Computed values

K$_2$RaTa$_2$O$_7$ in I4/mmm / r2SCAN shifted to the HSE06 gap / RI at 589 nm (polarization ⊥ c): 2.01 / n (E ∥ c, λ = 589 nm): 2.05
CsHgBr$_2$ in I$\bar{4}$2m / HSE06 hybrid DFT / calculated direct gap E$_g$^dir: 1.27 eV / calculated energy gap including spin-orbit interaction: 1.28 eV / calculated lowest direct energy gap with spin–orbit effects: 1.28 eV
MgSnTeO$_6$ in P$\bar{3}$1c / r2SCAN meta-GGA / effective mass of electrons: 0.35 mₑ
Nb$_2$RuSi$_2$ in P4/mbm / r2SCAN meta-GGA / CIELAB lightness L*: 77 / a* value: 1 / b*: -2 / chroma C*: 2
CeCd$_2$ in P6/mmm / r2SCAN meta-GGA / net magnetization: 0.48 μB/atom
CsTl(HF$_2$)$_2$ in I422 / r2SCAN shifted to the HSE06 gap with spin–orbit coupling / long-wavelength refractive index: 1.59 / high-frequency dielectric constant: 2.54 / n(589 nm): 1.61 / long-wavelength Δn: 0.000 / Δn at 589 nm: 0.000 / constringence: 43
Ti$_3$CuC in Cmcm / r2SCAN meta-GGA / shortest Ti–C distance: 2.10 Å / shortest Ti–Cu distance: 2.59 Å
Li$_2$Pd$_3$P in R$\bar{3}$m / r2SCAN meta-GGA / ΔH$_f$: -0.61 eV per atom
Cs$_2$AmCl$_4$ in I4/mmm / r2SCAN+rVV10 / m$_e$* in the ab plane: 0.34 mₑ / m$_e$* along c: 12 mₑ
La3Ru in Pnma / r2SCAN meta-GGA / EFG tensor eigenvalue V$_{zz}$ for Ru: 13.8 ×10²¹ V/m² / EFG asymmetry parameter η at the Ru site: 0.38 / modulus of the ruthenium nuclear quadrupole coupling e²Qq/h: 154 MHz / highest NQR transition frequency for Ru: 44.9 MHz
Sr$_6$Ag$_5$Sn in Cmmm / r2SCAN meta-GGA / Im ε$_{inter}$ at ħω = 0.5 eV: 35 / Im ε$_{inter}$ at ħω = 0.75 eV: 43 / Im ε$_{inter}$ at ħω = 1 eV: 38 / Im ε$_{inter}$ at ħω = 1.25 eV: 20 / Im ε$_{inter}$ at ħω = 1.5 eV: 12 / Im ε$_{inter}$ at ħω = 2 eV: 8.0
Zr$_4$GaGe$_3$ in Pm / r2SCAN meta-GGA / density of states at the Fermi level: 0.42 per eV per atom